DFT results

Calculations on a complex of a Ca-on-Al substitution and a Zr-on-Al substitution in sapphire (Al$_2$O$_3$) (charge +2, spin 1, about C1 symmetry, nucleus: Al with 6 O at 1.79 to 2.16 Å, 2.16 Å from the atom with the most spin) with r2SCAN on HSE06 geometries (remark: the isotropic part lacks core polarization) yield an isotropic component of the aluminum-27 hyperfine interaction of -9.38 MHz and a ²⁷Al anisotropic hyperfine constant b (A∥ = a + 2b) of 0.16 MHz.
With DD-PBE0 on HSE06 geometries, we obtain for a complex of a Mg-on-Al substitution and a Si-on-Al substitution in wurtzite AlN (charge +1, spin 1/2, about C1 symmetry, nucleus: Al with 4 N at 1.86 to 1.91 Å, 1.9 Å from the atom with the most spin) (remark: the isotropic part lacks core polarization) an isotropic component of the aluminum-27 hyperfine interaction of -27.6 MHz and a ²⁷Al anisotropic hyperfine constant b (A∥ = a + 2b) of 1.26 MHz.